Computed values

Formula; Space group; System; Functional; Remark; Result
C2H5SH adsorbed on bare Rh(111); -; coverage 1.01 per nm², reacted: split into C2H5S (on Rh) and H (on Rh), 1 S-H bond opened; vdW-DF2; "the same calculation in r2SCAN+rVV10 missed its lab check; other products may be lower"; reactive adsorption energy from the gas (negative if exothermic) -1.61 eV
amorphous In-Ga-Zn-O (In:Ga:Zn = 5:1:6); -; "Zn atom (bonded to 3 O; to 4 O without the defect; 1.88 Å from the defect) at an O vacancy (charge 0; the missing O was bonded to 1 In and 3 Zn; nearest metals In at 1.5 Å, Zn at 1.8 Å, Zn at 1.9 Å, Zn at 2.6 Å and Zn at 3.0 Å)"; DFT (r2SCAN); "not checked against measurements; a learned potential made the glass; with the core hole its sign may differ"; "initial-state Zn 1s binding-energy shift (relative to its element's mean in the defect-free film) 0.85 eV; initial-state Zn 1s binding-energy shift (relative to the same atom without the defect) 0.84 eV"
gaseous Ni(iPr-amd); -; name: (N,N'-diisopropylacetamidinato)nickel; binary-encounter-Bethe (BEB) theory on Hartree-Fock orbitals with an ωB97M-V threshold; "not checked against measurements; Hartree-Fock's electronic state may differ from DFT's"; "peak total electron-impact ionization cross section 27.5 Å²; electron energy at the peak of the ionization cross section 82 eV"
otherwise H-covered 4H-SiC(000-1) with bilayer steps; -; "reaction SiH3* + H* → SiH2* + H2(g) (elimination from an adsorbed fragment; the group's H leaves with the other site's H) at an atom of a step's edge and the lower terrace's nearest (Si-SiH3 and C-H), 2.62 nm² cell"; rev-vdW-DF2//r2SCAN+rVV10; not checked against measurements; "activation barrier 2.97 eV; reverse barrier (from the adsorbed products) 2.27 eV"
decomposition of the BO adsorbate to B and O adatoms on mixed Al/Rh-terminated RhAl(110); -; -; r2SCAN+rVV10//rev-vdW-DF2; not checked against measurements; reaction energy (each species adsorbed separately) 0.91 eV
transition state of the gas-phase reaction Al(CH3CH(CH3)O)(CH3)2 + SiH(OSiH3)3 → Al(Si(OSiH3)3)(CH3CH(CH3)O)(CH3) + CH4; -; "singlet path; second reactant: a molecular model of a hydride; surface modeled: silica"; ωB97X-D3(BJ); another of the model's groups binds in the highest saddle, which may lie too low; "magnitude of the imaginary frequency 1192 cm-1; Al-H distance (additional bond between the two reactants) 2.11 Å; Al-H Mayer bond order (additional bond between the two reactants) 0.12; Al-O distance (additional bond between the two reactants) 1.86 Å; Al-O Mayer bond order (additional bond between the two reactants) 0.64; total Hirshfeld charge on the first reactant's atoms 0.10 e"
VAl3; I4/mmm, No. 139; cleavage along the (001) plane, D022 structure, cut between atomic planes 2.06 Å apart, with Al outermost on one side and V and Al on the other; DFT (r2SCAN); r2SCAN probably overstates the clean faces' magnetism; "rigid separation energy (at a rigid opening of 1.05 Å) 2.402 J/m²; rigid separation energy (at a rigid opening of 1.4 Å) 3.112 J/m²; rigid separation energy (at a rigid opening of 1.9 Å) 3.766 J/m²; rigid separation energy (at a rigid opening of 2.6 Å) 4.174 J/m²; rigid separation energy (at a rigid opening of 3.6 Å) 4.347 J/m²; rigid separation energy (rigidly separated, far apart) 4.396 J/m²"
Pca21-phase ZrO2 with Si on 6.25% of cation sites, the Si dopants taking adjacent cation planes normal to the polar phase's c axis in succession; -; homogeneous switching, Pca2_1 → Pbcm → Pca2_1 with O crossing the cation planes, stress-free Zr30Si2O64 cell; DFT (r2SCAN); "the same calculation in r2SCAN+rVV10 missed its lab check; real films switch at far lower fields"; "intrinsic coercive field from the path's steepest slope (forward) 16.5 MV/cm; intrinsic coercive field from the path's steepest slope (backward) 16.5 MV/cm"